Simulation summary

Si₂BGe in C2/m by LDA (VWN) (remark: doubtful: a label or description may not fit the structure that was computed) -> computed band gap 0.00 eV
ordered CdHf₀.₅Zr₀.₅N₂ in Imma, ordered Imma structure with 62% unlike-atom pairs by DFT-PBEsol -> bulk modulus B 201 GPa
Mg5Ru4In in P4/mmm by DFT-PBEsol -> density of states N(E) averaged over approximately EF ± 0.2 eV 0.954 states/eV per atom, isotropic shear modulus μ (Hill approximation) 40.59 GPa, polycrystalline Young's modulus (Hill) 105.9 GPa, C11 120.5 GPa, C12 94.88 GPa, C13 72.90 GPa
LiH₃O₂ in C2/m by HSE06+D3 -> shortest O–X distance (X in the first shell) 0.966 Å, distance from oxygen to the furthest atom in its first coordination sphere 1.003 Å
PbTa₅C₃Ge₃ in P3m1 by DFT-PBEsol -> cell volume per atom 17.7 Å³ per atom
Sc₂C₂N₄O in C2/c by r²SCAN+rVV10 (remark: doubtful: it includes the strain energy of another functional's geometry) -> enthalpy of formation -1.38 eV atom⁻¹
ordered V₃Al₀.₅Ga₀.₅ in P4̄m2, -0.5% (001) biaxial strain by DFT-PBEsol -> perpendicular strain ε⊥ along the (001) normal 0.805 %
Ca₂ScRuO₆ in C2/m by DFT-PBEsol -> cell volume per atom 11.8 Å³ per atom
AgCu₇ in R3̄m by SevenNet-l3i5 (machine-learned potential) -> bulk modulus B 134 GPa
tetragonal dichromium boride, external pressure of 4.5 GPa by LDA (VWN) -> computed band gap 0.00 eV; vs measured: Cr2B (tetragonal, I4/mcm) at ambient pressure: band gap 0 eV (metallic, no gap)
Mg2PAs3 in Cmc21 by GAM -> bulk modulus B 46 GPa
Mn₂Fe₅Ni in Imm2 by MACE-MPA-0 (machine-learned potential) -> lowest zone-centre optic mode frequency (negative when imaginary) 89.28 cm-1
In₃Al₃P₄As₂ in P3m1, +2% (0001) biaxial strain by PBEsol+D3 -> me* 0.08 m0
Ti₂Ga₃ in Cmcm by DFT-PBEsol -> enthalpy of formation -0.40 eV atom⁻¹
TlGaAl₃O₈ in Cm by LAK (remark: doubtful: it includes the strain energy of another functional's geometry) -> enthalpy of formation -2.35 eV atom⁻¹
AlAsO4 in C2221 by DFT-r2SCAN -> enthalpy of formation -2.20 eV atom⁻¹; vs measured: AlAsO4 (P3121): formation enthalpy -1431.1 kJ/mol, or -2.4721 eV/atom (298.15 K)